Ta<sub>2</sub>Hf<sub>5</sub>C<sub>6</sub>O<sub>2</sub> (P-3m1); r2SCAN; magnetic moment: 0.00 μB per atom
Al<sub>3</sub>LuTe<sub>6</sub> (P-31c); HSE06; calculated least direct gap: 2.39 eV; calculated band gap with spin-orbit coupling: 2.14 eV
Mn<sub>3</sub>Ge (P4<sub>2</sub>/n); r2SCAN; density: 6.63 g/cm³; energy above competing phases: 34 meV/atom; cohesive energy: 3.51 eV/atom; states at Fermi level: 0.58 per eV per atom
LiHg2InS4 (I-4); r²SCAN+rVV10; formation energy: -0.66 eV per atom
LuLiK<sub>2</sub>H<sub>6</sub> (Fm-3m); HSE06; calculated least direct gap: 4.44 eV; calculated band gap with spin-orbit coupling: 3.76 eV
SnIn<sub>4</sub>Se<sub>2</sub>S<sub>6</sub> (Cm); r²SCAN+rVV10; density: 4.90 g/cm³; energy above competing phases: 18 meV/atom; cohesive energy: 3.60 eV/atom
CsNb3SnSb2 (P-3m1); r²SCAN+rVV10; formation energy: -0.38 eV per atom
Be<sub>3</sub>PbO<sub>4</sub> (P-62c); HSE06; calculated least direct gap: 4.48 eV; calculated band gap with spin-orbit coupling: 3.86 eV; density: 6.00 g/cm³; energy above competing phases: 123 meV/atom